DFT (r2SCAN) run on Sn4SbSe3 (space group Pm-3m, cubic) finished: ρ = 6.28 g/cm³, atomization energy per atom = 3.17 eV atom⁻¹, density of states at the Fermi energy = 0.447 per eV per atom